formula, symmetry, system, method, remark, result
"one lithium atom on an unsupported 1T-PtS2 monolayer with two sulfur vacancies, one on each side, at the closest possible distance", -, -, RPBE on r²SCAN+rVV10 geometries, not checked against measurements; the empty opening is metastable, barrier to pass through the sheet from where it lands 1.44 eV
prereaction complex for the insertion NbBr5(g) + SiCl2(g) → Nb(SiBrCl2)Br4(g), -, 2S+1 = 1, ωB97M-V//ωB97X-D3(BJ), not checked against measurements, enthalpy at 298 K relative to the separated reactants -63.4 kJ/mol
a-Si3N4 with 4.3 NH2/nm² and 4.3 NH/nm², -, "bis(ethylcyclopentadienyl)ruthenium adsorbed, surface cell area 1.16 nm²", ωB97M-V//r²SCAN+rVV10, not checked against measurements; crowded by its periodic images; one patch of a glass that a learned potential made; the slab has a lower form, molecular adsorption energy (negative if bound) -1.04 eV
wurtzite AlN with Sc on 27.1% of the cation sites, -, "(0001) film at 0% biaxial strain, one quasi-random Al35Sc13N48 cell", DFT (r2SCAN), the same calculation in r2SCAN+rVV10 missed its lab check, optical permittivity perpendicular to c 4.82; optical permittivity along c 5.03
monoclinic HfO2, -, "boron in an interstitial position, total magnetic moment 1 μB for q = +2 and 0 μB for q = +1, metastable configuration at q = +1", DD-r²SCAN, "one charge is never the lowest (negative U); such barriers missed their lab check, and real ones can be far lower", classical capture barrier from the configuration-coordinate curves (electron capture at charge +2) 0.20 eV; Marcus capture barrier (electron capture at charge +2) 0.11 eV
diffusion of the Si self-interstitial along the (110) twin boundary in MnP-type NiSi, -, -, RPBE, "not checked against measurements; the defect's lowest form includes an antisite, and might come apart; a path might leave an antisite behind; may depend on the cell's width", "migration barrier (along [1-10]) 0.96 eV; migration barrier in the easiest direction minus the bulk's -0.09 eV; migration barrier in the easiest direction minus the bulk's, plus the segregation energy -0.61 eV"
"near-interfacial V_O in an amorphous SiO2/InGaZnO4 bilayer, both layers amorphous", -, "0.1 Å into the amorphous SiO2 from interface 2, total charge 0, reaction: the O vacancy + H2 → 2 H on its cations", r²SCAN+rVV10 + transition-state theory with a kT/h prefactor, one path at one site in one model; not checked against measurements, log10 of the zero-point-corrected forward rate per second (at 125 °C) -3.9; log10 of the zero-point-corrected forward rate per second (at 400 °C) 3.2; log10 of the zero-point-corrected reverse rate per second (at 125 °C) -15.2; log10 of the zero-point-corrected reverse rate per second (at 400 °C) -3.5
atomic N adsorbed on Co/Si-terminated CoSi(100) precovered with 15.4 Si per nm², -, 1.17 nm² cell, rev-vdW-DF2, this method missed its lab check on clean surfaces; the surface itself rearranges, formation energy (against NH3(g) and H2(g)) -0.52 eV; change in adsorption energy from the clean surface (positive if weaker) -1.30 eV
Ru(cyclo[C(CH(CH3)2)CHCHC(CH2)CHCH])(chd) adsorbed on Ru(0001), -, "chd: 1,3-cyclohexadiene", RPBE//rev-vdW-DF2, the same calculation in rev-vdW-DF2 missed its lab check, "formation energy (against Ru(s), CH4(g) and H2(g)) 18.09 eV"
amorphous In-Ga-Zn-O (In:Ga:Zn = 3:1:1), -, "O atom (bonded to 1 In, 1 Ga and 2 Zn; 3.40 Å from the defect) at an O vacancy holding one H (charge +1; as H on metal; the missing O was bonded to 2 In and 1 Zn; nearest metals In at 1.8 Å, Zn at 1.9 Å, In at 2.1 Å, In at 3.3 Å and Zn at 3.4 Å)", DFT (r2SCAN), such values missed their lab check; a learned potential made the glass; includes a lasting rearrangement of the glass, quadrupole coupling C_Q of ¹⁷O 0.87 MHz; field-gradient asymmetry η 0.32
wurtzite GaN alloyed with La at 8.33% of the cation sites, -, "(0001) film, in-plane biaxial strain +1%, a single quasi-random Ga44La4N48 configuration", r²SCAN+rVV10, -, mean Bader charge of Ga 1.64 e; mean Bader charge of La 1.86 e; mean Bader charge of N -1.66 e
amorphous In-Ga-O with In:Ga = 2:1, -, "In atom (neighbours O at 2.07, 2.10 and 2.14 Å; nearest metal Ga at 2.98 Å; 2.22 Å from the defect) with the most spin in its sphere at an O vacancy holding one H (charge 0; as H on metal; the missing O was bonded to 2 In and 2 Ga; nearest metals Ga at 1.9 Å, Ga at 2.1 Å, In at 2.2 Å, In at 2.6 Å and Ga at 3.4 Å)", LAK on r²SCAN geometries, a learned potential made the glass; it may ionize in a larger cell; this form is never the stable one in HSE06, net s spin on the atom (in its PAW sphere) 0.152 electrons; net p spin on the atom (in its PAW sphere) 0.087 electrons; net d spin on the atom (in its PAW sphere) 0.004 electrons
Mo, Im-3m, "stretched along [111] with all other stress components relaxed to a constant 8 GPa hydrostatic pressure, stress and strain in excess of their hydrostatic values", DFT (r2SCAN), -, "lowest phonon frequency (over a small supercell's wavevectors without the translations, negative if imaginary, at 22.5% tensile strain) 1.33 THz"
amorphous InGaZnO4 (cooled at 270 K/ps), -, "O atom (bonded to 1 Ga and 3 Zn; 3.84 Å from the defect) at interstitial H (charge -1; as H on metal; nearest metals In at 1.8 Å, Zn at 2.0 Å, Zn at 2.5 Å, Ga at 3.2 Å and Zn at 3.2 Å)", HSE06 on r²SCAN geometries, such values missed their lab check; a learned potential made the glass; usually not the lowest form at this charge; includes a lasting rearrangement of the glass, quadrupole coupling C_Q of ¹⁷O 2.46 MHz
(-111)-oriented monoclinic ZrO2 after surface hydroxylation (4.5 × 10¹⁴ OH/cm² in bridging sites), -, "O atom (in C7H12NOZr; bonded to H and Zr, and to Zr of the surface) of the adsorbed product of the step O-Zr(C5H5)(NMe2)2* + H2O → O-Zr(C5H5)(NMe2)(OH)* + HNMe2 (earlier: ZrCp(NMe2)3 binds at O-H and loses NMe2 as HNMe2), θ = 0.75 nm⁻²", HSE06 ΔSCF on r²SCAN+rVV10 geometries, not checked against measurements; the product may have lower forms, core-level O 1s binding-energy shift (relative to O bonded to 2 H in gaseous H2O) -3.23 eV
sinoite (Si2N2O), -, "substitutional boron on the silicon site, charge 0, spin 1/2, about C1 symmetry, nucleus: N with 1 B at 1.70 Å and 2 Si at 1.79 to 1.81 Å, with the most spin", r²SCAN on HSE06 geometries, in a test radical the isotropic part was over 25% off the all-electron value, isotropic ¹⁴N hyperfine coupling a 47.1 MHz; axial ¹⁴N hyperfine coupling b (A∥ = a + 2b) 34.3 MHz